LAK on r2SCAN geometries run on InGaZnO4 quenched into the amorphous state at 3 K ps⁻¹, O atom (bonded to 3 In and 1 Zn; 3.29 Å from the defect) at an O vacancy holding two H (charge +2; as one H on metal and a hydroxyl; the missing O was bonded to 3 Ga; nearest metals Ga at 1.6 Å, Ga at 2.1 Å, Ga at 2.7 Å, Ga at 2.9 Å and In at 3.4 Å) (remark: such values missed their lab check; a learned potential made the glass; includes a lasting rearrangement of the glass) finished: ¹⁷O quadrupole coupling constant (C_Q) = -1.71 MHz
RPBE run on Ni2Si (space group Pnma), Co on Ni's site, the 4c Ni site whose nearest neighbor is Si at 2.29 Å (remark: not checked against measurements) finished: formation energy relative to the most stable Co site in the extreme Ni-rich limit, where a native defect has zero formation energy = 0.00 eV, formation energy relative to the most stable Co site in the extreme Si-rich limit, where a native defect has zero formation energy = 0.00 eV, formation energy relative to the most stable Co site, at the midpoint of the chemical potential range = 0.00 eV
one-shot HSE06 on r2SCAN+rVV10 orbitals and geometries run on a free-standing (101) film of 6 cation layers cut from tetragonal (P42/nmc) ZrO2, indexed on a 3.6 × 3.6 × 5.2 Å cell, bare, doped with 1 La for Zr and 1 interstitial H per 45 Å² cell, dopants in the outermost cation layer (remark: not checked against measurements) finished: energy to dissolve hexagonal La2O3 along with H2O in the host and precipitate monoclinic ZrO2 = -2.236 eV per La
optB88-vdW//r2SCAN+rVV10 run on amorphous HfO2 film surface with an areal OH density of 6.7/nm², reaction O-[C3H9Si]* + Hf(NMe2)4 → O-Hf(NMe2)3* + [C3H9Si]NMe2 (Hf(NMe2)4 = tetrakis(dimethylamido)hafnium) at a full inhibitor layer of hexamethyldisilazane (bound by SiMe3(NHSiMe3) + H* → SiC3H9* + SiC3H11N; 2.5 per nm²), surface cell area 1.19 nm² (remark: not checked against measurements; an unconfirmed saddle; one patch of a glass that a learned potential made; other bonds change too) finished: ΔE_TS (vs. separated reactants) = 0.61 eV, surface reaction barrier starting from the adsorbed state = 1.68 eV
optB88-vdW//rev-vdW-DF2 run on reaction Ru(cymene)(tmm)(g) + 9 H2(g) + 3 NH3(g) → Ru(s) + 3 HCN(g) + 11 CH4(g), cymene: p-cymene, tmm: trimethylenemethane (remark: this method missed its lab check, putting depositions too far uphill) finished: electronic energy change of the reaction, ΔE = -5.02 eV, reaction free energy at 200 °C with each gas at 1 bar = -5.79 eV, reaction free energy at 300 °C with each gas at 1 bar = -6.12 eV, reaction free energy at 400 °C with each gas at 1 bar = -6.42 eV
optB88-vdW//rev-vdW-DF2 run on reaction TiCp(NH)* → Ti(Cp)* + NH* on N/Ti-terminated TiN(100) (remark: this method puts whole depositions too far uphill) finished: ΔE_rxn (species adsorbed separately) = 2.21 eV
rev-vdW-DF2//r2SCAN+rVV10 run on Si0.5Ge0.5(100) 2×1 with a single H bonded to each dimer atom, etch step (*Si)SiH3 + H(g) → *Si• + SiH4(g) (H• breaking the last Si-Si back bond; once the site has reacted with 2 H2), one Si at the site starts with bonds of 1.49, 1.49 and 1.49 Å to H and 2.35 Å to another Si, simulation cell of 1.22 nm² (remark: not checked against measurements; one random arrangement of the alloy) finished: reaction energy at infinite separation of both reactants and products = -1.53 eV, energy change from the separated reactants to the products as adsorbed, desorption not included = -1.78 eV, energy to desorb the gaseous product = 0.25 eV
HSE run on O monovacancy near the interface of Al2O3-capped, Ga-terminated GaAs(001), 0.1 Å into the amorphous Al2O3 from interface 1, the upper cation-terminated (001) face of GaAs against Al2O3, total charge +1, reaction: H in the O vacancy → the vacancy + H on a nearby anion (remark: one path at one site in one model; the products have a lower arrangement; not checked against measurements) finished: reverse activation energy = 0.51 eV, reaction energy = 0.93 eV
LAK on r2SCAN geometries run on amorphous indium gallium zinc oxide with an atomic ratio of In:Ga:Zn = 2:2:1, Ga atom (bonded to 5 O; to 4 O without the defect; 2.31 Å from the defect) at interstitial H (charge +1; as a hydroxyl; nearest metals Ga at 2.3 Å, Zn at 2.5 Å, Zn at 2.9 Å, In at 3.0 Å and In at 3.1 Å) (remark: such values missed their lab check; a learned potential made the glass) finished: ⁷¹Ga quadrupole coupling constant (C_Q) = -7.6 MHz
LAK on r2SCAN geometries run on a-InGaO (In:Ga = 1:1), O vacancy holding one H (charge 0; as H on metal; the missing O was bonded to 3 In; nearest metals In at 1.9 Å, In at 2.1 Å, Ga at 3.2 Å, In at 3.3 Å and In at 3.5 Å) (remark: not checked against measurements; a learned potential made the glass; it may ionize in a larger cell; this form is never the stable one in HSE06) finished: standard deviation σ of the entire In, Ga and H hyperfine pattern in ESR = 824.3 mT, second-moment width √M_2 of the full In, Ga and H ESR hyperfine envelope omitting the nucleus with the largest share of M_2 = 16.3 mT, spin PR (fraction of the ~180-atom supercell) = 0.024
r2SCAN-D4//ωB97X-D3(BJ) run on gas-phase dissociative ionization e⁻ + PO(OMe)2 → PO(OMe)⁺ + OCH3 + 2 e⁻ (remark: not checked against measurements) finished: thermodynamic threshold energy at 0 K = 12.12 eV
harmonic transition-state theory on r2SCAN+rVV10//rev-vdW-DF2 run on elementary step *MoOCl4 + *SiH3 → *MoOCl3 + *SiH3Cl on the Mo(321) surface (remark: the same calculation in rev-vdW-DF2 missed its lab check on barriers; only an estimate, as no saddle converged; further bonds break past the saddle) finished: log10 k_fwd (s⁻¹ per site, unit coverages) at 200 °C = 5.9, log10 k_fwd (s⁻¹ per site, unit coverages) at 300 °C = 7.2, log10 k_fwd (s⁻¹ per site, unit coverages) at 400 °C = 8.0, log10 of the reverse reaction rate per site in s⁻¹ at unit coverages and 300 °C = 8.6
harmonic transition-state theory on RPBE//rev-vdW-DF2 run on SiF2I2* dissociation into SiF2I* and I* on the Si-terminated C49-TiSi2(021) surface (a < c < b) finished: log10 γ at 300 °C, γ = reaction probability per gas-surface collision = -10.2
DD-r2SCAN run on 4H-carborundum (space group P63mc), nickel substituting for silicon (NiSi), at the h site of Si, total magnetic moment 1 μ_B for q = +1 and 2 μ_B for q = 0 finished: ΔQ (+1/0) = 0.73 amu^½ Å, maximum displacement of any atom between the q = +1 and q = 0 geometries = 0.06 Å
HISS run on oxygen vacancy near the a-HfO2/a-InGaZn4O7 interface, 0.6 Å into the amorphous InGaZn4O7 from interface 1, total charge 0, reaction: the O vacancy + H2 → 2 H on its cations (remark: one path at one site in one model; the H2 is bound to the site; the reactants have a lower arrangement; not checked against measurements) finished: barrier for the forward reaction = 0.09 eV
ωB97M-V//ωB97X-D3(BJ) run on gas-phase dissociation (SiMeCl2)2⁻ → CH3SiCl2SiCl2CH2 + H⁻, parent molecule: 1,1,2,2-tetrachloro-1,2-dimethyldisilane (remark: not checked against measurements) finished: fragmentation energy at 0 K = 4.12 eV
harmonic transition-state theory on optB88-vdW//rev-vdW-DF2 run on H2 dissociation (H2* → 2 H*) on Rh(111) with 1.3 preadsorbed Cp ligands per nm², supercell area of 1.57 nm² (remark: the same calculation in rev-vdW-DF2 missed its lab check on clean surfaces' barriers) finished: log10 of the reverse reaction rate per site in s⁻¹ at unit coverages and 300 °C = 8.4, log10 γ (reaction probability per gas-phase collision with the surface, no blocking by the layer, 300 °C) = 0.0
RPBE run on tellurium at the Σ5 (210)[001] symmetric tilt grain boundary in fcc copper, one segregated atom for every 0.86 nm² of boundary (remark: the same calculation in r2SCAN missed its lab check) finished: E_seg at the most favorable segregation site, relative to a substitutional site in bulk Cu (negative if bound) = -0.87 eV
r2SCAN+rVV10 run on amorphous MoO3 with 4.1 OH/nm² (model of the native oxide on Mo), reaction O-H* + Mo(NtBu)2(NMe2)2 → O-Mo(NtBu)(NHtBu)(NMe2)2* (Mo(NtBu)2(NMe2)2 = bis(tert-butylimido)bis(dimethylamido)molybdenum), surface cell area 1.46 nm² (remark: this method missed its lab check on barriers; a lower path may exist; one patch of a glass that a learned potential made) finished: ΔE_TS (vs. separated reactants) = -1.34 eV
r2SCAN-D4//ωB97X-D3(BJ) run on gaseous GaMe2(nPr), name: dimethyl(propyl)gallium (remark: not checked against measurements) finished: IE_ad = 7.79 eV
rev-vdW-DF2 run on NiSi(111), Ni/Si-terminated: cyclo[C(CCH2)CCHCHCH]* → cyclo[C(CCH)CCHCHCH]* + H* finished: breaking C-H bond distance at the TS = 1.83 Å, transition-state imaginary-mode wavenumber with immobile slab atoms, sign dropped = 624 1/cm, q_Bader(ads) at the TS = -2.77 e, ZPE correction to the forward barrier = -0.16 eV
ωB97M-V/SMD//B3LYP-D4 with 12 explicit outer waters run on [Al(C3H3O4)(H2O)4]2+ = [Al(C3H2O4)(H2O)4]+ + H+ (aqueous), ligand, in any protonation state: malonate (remark: this method missed its lab check; the method's mean absolute error on like measurements is 1.6 log units) finished: acidity constant pK_a at 25 °C = -1.9, standard Gibbs energy of reaction (Δ_rG°) at 25 °C = -11.0 kJ mol⁻¹
r2SCAN ΔSCF on r2SCAN+rVV10 geometries run on adsorbate-free W(110), S atom (bonded to 4 W of the surface) of reacted H2S (split into S (on W) and 2 × H (on W)), adsorbed at an areal density of 0.88/nm² (remark: not checked against measurements; other products may be lower) finished: shift in S 2p3/2 core ionisation energy (binding energy plus adsorbate-free surface work function) relative to sulfur attached to 2 H in H2S gas = -3.43 eV, initial-state S 2p3/2 CLS vs S bonded to 2 H in H2S(g), after adding Φ of the adsorbate-free surface = 0.98 eV, S 2p3/2 binding-energy shift due to final-state effects, relative to sulfur bonded to 2 hydrogen atoms in gaseous H2S, after adding the work function of the surface without adsorbates = -4.41 eV
r2SCAN+rVV10 run on single magnesium adatom on suspended monolayer WSe2 (1H polytype) without defects, at the top of the penetration barrier finished: distortion energy of the sheet = 6.07 eV
r2SCAN+rVV10 run on 2×1-reconstructed clean Si(001) surface at +3.0% biaxial in-plane strain, reaction GeH4(g) → GeH3* + H* (dissociative adsorption) at the two atoms of one dimer (bare Si and bare Si), 2.51 nm² supercell (remark: this method missed its lab check on barriers) finished: barrier height referenced to the adsorbed state = 0.28 eV, relative energy of the transition state (zero = separated reactants) = -0.20 eV, reverse activation energy = 2.24 eV, overall activation energy, largest rise from any state to a later one = 0.28 eV
RPBE//r2SCAN+rVV10 run on biaxially strained GaN(10-10) (−3.0% in plane, otherwise clean), reaction NH3(g) + CH3* → NH2* + CH4(g) (exchange with a surface group; the molecule's H atom bonds to the surface group's C atom, and the rest of the molecule stays on the surface) at a surface Ga atom, neighbouring N site occupied by H, cell area 1.24 nm² (remark: not checked against measurements) finished: adsorption energy before reaction (negative if bound) = -1.05 eV, E_rxn (separated products vs. separated reactants) = -0.69 eV, E_rxn with the gaseous product still adsorbed, relative to the separated reactants = -0.55 eV, desorption energy of the volatile product = -0.14 eV
rev-vdW-DF2//r2SCAN+rVV10 run on (101)-oriented alpha-cristobalite SiO2 with a silanol number of 4.9 OH/nm2 (all single silanols), reaction O-SiH2(NHtBu)* + H → O-SiH(NHtBu)* + H2 (hydrogen abstraction by a radical; following O-H* + SiH2(NHtBu)2 → O-SiH2(NHtBu)* + tBuNH2; the grafted Si is bonded to one O of the surface), cell area 1.63 nm² (remark: not checked against measurements; no saddle was found) finished: overall barrier height including desorption, max(E_j − E_i) over all states i and later states j = 0.06 eV
rev-vdW-DF2 run on an adlayer of CH3C on N-terminated ε-TaN(10-11), 1.12 nm² cell (remark: not checked against measurements; the surface itself rearranges; at best metastable in rev-vdW-DF2; a forced packing, past saturation) finished: E_form per adsorbate (mean, 12.5 nm⁻², reference states CH4(g), H2(g)) = 2.85 eV
LAK on r2SCAN geometries run on amorphous In-Zn oxide (In:Zn = 2:1), In atom (neighbours O at 2.08, 2.10, 2.13, 2.18 and 2.23 Å; nearest metal In at 3.12 Å; 4.67 Å from the defect) at an O vacancy (charge +1; the missing O was bonded to 3 In; nearest metals In at 1.5 Å, In at 1.9 Å, In at 3.4 Å, Zn at 3.5 Å and In at 3.5 Å) (remark: a learned potential made the glass; it may ionize in a larger cell; this form is never the stable one in HSE06) finished: s contribution to the local spin moment in the PAW sphere = 0.004 electrons, atomic p spin population (PAW sphere) = 0.002 electrons, d-orbital spin population in the atom's PAW sphere = 0.001 electrons
LAK on r2SCAN geometries run on amorphous In-Ga oxide (In:Ga = 2:1), H on metal at an O vacancy holding two H (charge 0) (remark: such values missed their lab check, which had only other elements; a learned potential made the glass) finished: arithmetic mean of the ²H C_Q magnitudes at 4 sites = 0.042 MHz, ²H nuclear quadrupole coupling constant C_Q (absolute value, minimum over 4 sites) = 0.031 MHz, ²H C_Q magnitude (max. of 4 sites) = 0.057 MHz, 1σ scatter of absolute ²H C_Q values over 4 sites = 0.011 MHz
r²SCAN run on wurtzite GaN co-doped with Zn (8.33% of cation sites) and Hf (8.33% of cation sites), (0001)-oriented film at 0% biaxial strain, single Ga40Zn4Hf4N48 special quasirandom structure (remark: not checked against measurements) finished: open-circuit LA velocity along c, v_L^D = 7.25 km s⁻¹
rev-vdW-DF2 run on the reaction 3 Rh(acac)3(g) + 4 SiH3CH3(g) → Rh3Si4(s) + 9 CH3CCH(g) + 35/4 CH2CO(g) + 9/2 CO(g) + 12 H2(g) + 19/4 H2O(g), acac: acetylacetonate (remark: this method missed its lab check, putting depositions too far uphill) finished: electronic energy change of the reaction, ΔE = 32.91 eV, reaction free energy at 200 °C with each gas at 1 bar = 5.67 eV, reaction free energy at 300 °C with each gas at 1 bar = 0.76 eV, reaction free energy at 400 °C with each gas at 1 bar = -4.14 eV